Simulation summary

With PBEsol, we obtain for RbCaH3 (Pm-3m) an electron effective mass of 0.48 m₀.
Calculations on tetragonal Ga2NbTiAs2 (P4mm, No. 99) with r2SCAN yield a stiffness matrix element C33 of 214.2 GPa, a stiffness matrix element C44 of 42.90 GPa, a ν_VRH of 0.279, a speed of sound (longitudinal, polycrystalline) of 5.471 km/s, a polycrystalline transverse sound velocity of 3.031 km/s and an elastic Debye temperature θD of 391.5 K.